DFT (PBEsol) predicts that nitrogen interstitial at an edge dislocation with Burgers vector b = 1/2⟨110⟩ in cubic metallic silver (Ag) (#225) (1/2⟨110⟩(111) slip system, dislocation line along ⟨112⟩, one defect every 9.9 Å along the dislocation) has a distance from N to its nearest atom (at the core) of 2.15 Å, a Löwdin charge of N (at the core) of -1.17 e, a distance of its best site from the core's centre of 5.2 Å and an excess Voronoi volume of its best site in the clean core of 4.3 %.